tetragonal CsAlTe$_2$ [I4/mcm, no. 140]; vdW-DF3-opt2; calculated E$_g$ (direct) 2.102 eV
monoclinic Bi$_2$Ge$_2$O$_7$(110) surface [C2/m, no. 12], film thickness 11.3 Å; DFT-HSE06; calculated E$_g$ (direct) 3.465 eV
rhombohedral AlBiS$_2$(11-20) surface [R-3m, no. 166], film thickness 5.2 Å; DFT-r2SCAN (remark: doubtful: the gap is so narrow that the bands may be crossed or inverted); calculated E$_g$ (direct) 0.023 eV
tetragonal Ag$_2$CuInS$_4$(100) surface [I-4, no. 82], film thickness 5.6 Å; DFT-HSE06; calculated E$_g$ (direct) 1.851 eV